LDA gives CSe2 in P42/mnm (at 1.5 GPa) (remark: doubtful) a direction-averaged hole mass m<sub>h</sub> (harmonic mean) of 0.580 m0. r2SCAN+rVV10 gives PtZr<sub>2</sub>S<sub>6</sub> in P-3m1 a direction-averaged hole mass m<sub>h</sub> (harmonic mean) of 1.055 m0. PBEsol predicts that HgCd<sub>2</sub>S<sub>3</sub> in Imm2 has a direction-averaged hole mass m<sub>h</sub> (harmonic mean) of 0.159 m0, a G<sub>H</sub> of 17.00 GPa, a Young's modulus E in the Hill approximation of 46.62 GPa, a Poisson's ratio ν<sub>H</sub> in the Hill approximation of 0.371 and a longitudinal sound velocity v<sub>l</sub> (polycrystalline) of 3.796 km s⁻¹. PBEsol predicts that germanium disulfide in I-42d ((100)-plane biaxial strain: -1%) has a direction-averaged hole mass m<sub>h</sub> (harmonic mean) of 0.561 m0, a strain energy of 1.233 meV atom⁻¹ and an average of the two in-plane principal stresses (tension taken as positive) of -0.621 GPa. r2SCAN gives MgLi2SiS4 in Aem2 (remark: doubtful: the gap is so narrow that the bands may be inverted) a direction-averaged hole mass m<sub>h</sub> (harmonic mean) of 1.152 m0. r2SCAN+D3(BJ) predicts that PdGeS<sub>4</sub> in P2/m (remark: doubtful) has a direction-averaged hole mass m<sub>h</sub> (harmonic mean) of 0.714 m0. PBEsol predicts that Cs<sub>4</sub>Se<sub>2</sub>TeS<sub>3</sub> in Cc (P1-type order, 62% pairs of dissimilar atoms) has a direction-averaged hole mass m<sub>h</sub> (harmonic mean) of 1.952 m0. PBEsol predicts that Cd<sub>5</sub>OTe<sub>4</sub> in I-4m2 has a direction-averaged hole mass m<sub>h</sub> (harmonic mean) of 0.740 m0, a G<sub>H</sub> of 11.62 GPa, a Young's modulus E in the Hill approximation of 32.27 GPa, an elastic stiffness c11 of 75.51 GPa and an elastic stiffness c12 of 39.17 GPa. r2SCAN gives NaNCO in R3m a direction-averaged hole mass m<sub>h</sub> (harmonic mean) of 2.382 m0. AK13 predicts that Cd5Zn2S6Se in R3m has a direction-averaged hole mass m<sub>h</sub> (harmonic mean) of 0.603 m0. GLLB-SC gives ordered Rb1.5K0.5ZnPb in Pm, No. 6 (-2.25% biaxial strain parallel to (001), zero out-of-plane strain) a direction-averaged hole mass m<sub>h</sub> (harmonic mean) of 1.459 m0. rev-vdW-DF2 gives Sb4S3Te3 in Cm a direction-averaged hole mass m<sub>h</sub> (harmonic mean) of 0.211 m0. LDA predicts that Mg2PbF6 in P-31m has a direction-averaged hole mass m<sub>h</sub> (harmonic mean) of 1.181 m0, a G<sub>H</sub> of 32.57 GPa, a Young's modulus E in the Hill approximation of 86.61 GPa, an elastic stiffness c11 of 136.6 GPa and an elastic stiffness c12 of 70.62 GPa. MGGAC gives C<sub>36</sub>H<sub>30</sub>Te<sub>6</sub> in P-1 a direction-averaged hole mass m<sub>h</sub> (harmonic mean) of 1.880 m0. r2SCAN+D3(BJ) predicts that C<sub>7</sub>H<sub>8</sub>Cl<sub>2</sub>O<sub>4</sub> in C2 (remark: doubtful) has a direction-averaged hole mass m<sub>h</sub> (harmonic mean) of 8.099 m0. PBEsol predicts that Ag<sub>2</sub>GeS<sub>3</sub> in Cmc2<sub>1</sub> ((100)-plane biaxial strain: +2.4%) (remark: doubtful: the gap is so narrow that the bands may be inverted) has a direction-averaged hole mass m<sub>h</sub> (harmonic mean) of 1.045 m0. r2SCAN predicts that cesium iodate in R3m ((0001)-plane biaxial strain: -0.8%) (remark: doubtful: two programs disagree under PBEsol) has a direction-averaged hole mass m<sub>h</sub> (harmonic mean) of 0.987 m0. PBEsol gives HP3-silicon disulfide (at 6 GPa) (remark: doubtful) a direction-averaged hole mass m<sub>h</sub> (harmonic mean) of 0.506 m0. rVV10 gives C16H4Br4N4 in P-1 (remark: doubtful) a direction-averaged hole mass m<sub>h</sub> (harmonic mean) of 0.972 m0. rev-vdW-DF2 gives carbon dioxide in P4<sub>2</sub>/mnm (remark: doubtful) a direction-averaged hole mass m<sub>h</sub> (harmonic mean) of 3.348 m0. AM05 predicts that NaBa2Sr2B3N6 in Fmmm (on the lattice of NaSr2Pb2B3N6) has a direction-averaged hole mass m<sub>h</sub> (harmonic mean) of 0.722 m0. r2SCAN predicts that Hg3Zn2Te5 in Cm has a direction-averaged hole mass m<sub>h</sub> (harmonic mean) of 0.080 m0. r2SCAN predicts that PbMg<sub>2</sub>S<sub>3</sub> in P-3m1 has a direction-averaged hole mass m<sub>h</sub> (harmonic mean) of 0.422 m0. HLE17 gives SnZnSe<sub>3</sub> in R-3 a direction-averaged hole mass m<sub>h</sub> (harmonic mean) of 0.513 m0.